Simulation summary

1. Bi4Sb4Se6Te5S (space group Pm): PBE+D3 (remark: doubtful: it includes the strain energy of another functional's geometry) E$_{mix}$ (ref. Bi$_2$Sb$_2$Se$_3$Te$_3$ and Bi$_2$Sb$_2$Se$_3$S$_3$, both R3m) -3.180 meV per atom
2. Bi2Sb2Se3TeS2 (space group Pm): PBEsol+D3 (remark: doubtful: it includes the strain energy of another functional's geometry) E$_{mix}$ (ref. Bi$_2$Sb$_2$Se$_3$Te$_3$ and Bi$_2$Sb$_2$Se$_3$S$_3$, both R3m) 3.920 meV per atom